* Mo((CH₃)₃CN)2Cl₂(ads) → Mo(CH₃C(CH₂)(CH₃)N)((CH₃)₃CN)Cl₂(ads) + H(ads) on the Mo(110) surface precovered with 11.4 O atoms per nm², 1.75 nm² cell: harmonic transition-state theory on optB88-vdW//rev-vdW-DF2 (remark: the same calculation in rev-vdW-DF2 missed its lab check on clean surfaces' barriers; the layer has a lower arrangement that the search missed; the barrier may be too high, as the path starts above the reactants' lowest state; the layer rearranges into a higher form than its reference, and a lower one may exist; may be too fast, as any rise to the separated fragments isn't counted) log10 of the reactive sticking coefficient at 300 °C, neglecting site blocking by the layer -4.9